Compound  Space group  Case  Functional  Result  measured
zinc-blende GaAs  F-43m  +2.4% uniaxial strain along [111]  DFT-HSE06  theoretical direct band gap 1.156 eV; strain energy per atom 5.514 meV per atom; uniaxial tensile stress (negative in compression) 3.307 GPa  unstrained GaAs (F-43m): band gap 1.43 eV (bulk)
Tl2PdHgI6  C2/m  -  PBEsol0  theoretical direct band gap 2.805 eV  -